r²SCAN predicts that ordered Ba0.5Sr0.5Si [Amm2] has a Drude plasma frequency of 2.04 eV, a vF,rms of 4.19 ×10⁵ m/s, a figure of merit ρ0λ of 54.2 ×10⁻¹⁶ Ω m², a minimum plasma frequency of 1.09 eV, a ħω_p (max) of 2.81 eV and a best-axis ρλ of 34.4 ×10⁻¹⁶ Ω m².
r²SCAN gives urusovite CuAlO(AsO4) an average atomic basin volume of copper from Bader analysis of 10.6 Å³, an average atomic basin volume of aluminum from Bader analysis of 3.5 Å³, an average atomic basin volume of arsenic from Bader analysis of 7.4 Å³ and an average atomic basin volume of oxygen from Bader analysis of 15.8 Å³.
r²SCAN predicts that La2IrZn [Amm2] has an imaginary part of the interband dielectric function at 0.5 eV of 91, an imaginary part of the interband dielectric function at 0.75 eV of 55, an imaginary part of the interband dielectric function at 1 eV of 33, an imaginary part of the interband dielectric function at 1.25 eV of 19, an imaginary part of the interband dielectric function at 1.5 eV of 17 and an imaginary part of the interband dielectric function at 2 eV of 18.
r2SCAN+rVV10 gives SrHAt [P4/nmm] an average net Bader charge per Sr atom of 1.50 e, an average net Bader charge per H atom of -0.76 e and an average net Bader charge per At atom of -0.75 e.
r²SCAN gives Yb2(SeO4)3 [P21/c] an O 2p PDOS per atom integrated over occupied states of 4.9 and a centre of gravity of the occupied O 2p states with respect to the top of the valence band of -2.37 eV.
r²SCAN gives Sc2ZrMoO8 [Cmmm] a distance between the nearest molybdenum and oxygen atoms of 1.91 Å, a distance between the nearest zirconium and oxygen atoms of 2.03 Å and a distance between the nearest scandium and oxygen atoms of 2.04 Å.
r²SCAN gives Na2MgSi [P6_3/mmc] a Pugh's ratio B/G of 1.22, a longitudinal wave speed cL of 6.11 km/s, a transverse speed of sound of 3.83 km/s, an average sound velocity of 4.22 km/s, a ΘD of 438 K and a theoretical minimum κL of 0.93 W m-1 K-1.
HSE gives K2SrCdP2 [Pmc2_1] a calculated smallest direct band-gap energy Eg,dir of 1.31 eV and a calculated Eg^SOC of 1.31 eV.